{"compound": "hcp Mg", "space_group": "P63/mmc", "system": "+1% biaxial strain in the (0001) plane", "experiment": "unstrained Mg (hcp, P63/mmc): highest zone-centre phonon = 7.23 THz (290 K, Γ3+ mode, from force-constant fit to measured phonon data)", "method": "PBE+D3", "remark": "without LO-TO splitting", "top zone-centre optical mode [cm⁻¹]": 260}